Computed values

formula  space group  case  functional  heat of formation [eV per atom]  measured
PrPdSb  P6₃/mmc  -  DFT (r2SCAN)  -1.20  -
ErAsSe  P4/nmm  -  r2SCAN+rVV10  -1.66  -
MgZn₄O₅  P3m1  -  DFT (r2SCAN)  -1.89  -
Mg₃HgTe₄  R3m  -  r2SCAN+rVV10  -0.81  -
Sc₇Au₂Te₂  Imm2  -  r2SCAN+rVV10  -0.86  -
Ca₃PdCu  P2₁/m  -  DFT (r2SCAN)  -0.35  -
AgSn₃Se₄  Cmmm  -  r2SCAN+rVV10  -0.38  -
MgV₂O₅  Cmcm  -  r2SCAN+U  -2.63  -
CaFeSi  Pm  spin polarisation off  DFT (r2SCAN)  -0.21  -
Ca2SiO4  Pbam  -  hybrid DFT (HSE06)  -2.85  Ca2SiO4 (β, P21/c): formation enthalpy -551.5 kcal/mol (298 K)
ilmenite-type NaBiO₃  -  -  r2SCAN+rVV10  -1.32  -
ThCu₃  Pmmn  -  DFT (r2SCAN)  -0.10  -
Ti3SiN  P4/mmm  -  DFT (r2SCAN)  -1.03  -
ZnMo8O10  I41md  -  r2SCAN+rVV10  -1.74  -
NiB₁₂S₁₁O₅₄  P1  -  r2SCAN+rVV10  -1.70  -
La₂O₂Te  I4/mmm  -  r2SCAN+D4  -3.34  -